Simulation summary

## SrF$_2$(111), top Sr atom (originally bonded to 7 F) carrying 1 Br (the surface has 1 F fewer), periodic surface cell, 1.29 nm² in area
r²SCAN+rVV10 results
net Bader charge on the Sr atom: 1.70 e
outward relaxation of the Sr atom: 0.01 Å
minimum Sr-surface bond length: 2.45 Å
CN of Sr to the surface (remaining bonds, excluding ligands): 6

## orthorhombic Ta$_3$N$_5$, strontium dopant on a tantalum site, Wyckoff position 4c, coordinated by 6 N at an average distance of 2.08 Å
r2SCAN results
remark: this charge state isn't settled
Bader charge of the Sr atom in charge state +1: 1.53 e
Bader charge of the Sr atom in charge state 0: 1.51 e
Bader charge of the Sr atom in charge state -3: 1.46 e

## Al$_7$InN$_8$ (No. 8), strontium dopant on an indium site, alloy with an ordered atomic arrangement
r2SCAN results
Bader charge of the Sr atom in charge state +1: 1.43 e
Bader charge of the Sr atom in charge state -1: 1.37 e